Simulation summary

TiMnF6 (space group No. 225) (under uniaxial strain of +2% in the [111] direction) was studied in PBEsol+DMFT, where its largest lasting moment of a d shell in the paramagnet equals 4.907 μB and its largest instantaneous moment of a d shell equals 4.916 μB.
Within PBEsol+DMFT, MoSnS2Se2 (space group No. 187) is found to have a largest lasting moment of a d shell in the paramagnet of 0.053 μB and a largest instantaneous moment of a d shell of 1.780 μB.
RuPdF6 (space group No. 148) ((0001) plane strained biaxially by -1%) was studied in PBEsol+DMFT, where its largest lasting moment of a d shell in the paramagnet equals 1.873 μB and its largest instantaneous moment of a d shell equals 2.083 μB.
HfTaMo2C4 (space group Cmmm) was studied in PBEsol+DMFT, where its largest lasting moment of a d shell in the paramagnet equals 0.103 μB, its largest instantaneous moment of a d shell equals 1.742 μB and its mass enhancement of the quasiparticles equals 1.077.